| Crystal | Symmetry | System | Method | Cell volume per atom [A^3/atom] |
|---|---|---|---|---|
| ZrTaV4 | Pmma | 2 + 2 superlattice | PBEsol | 15.3 |
| HgCdSTe | R3m, rhombohedral | - | mBEEF | 30.7 |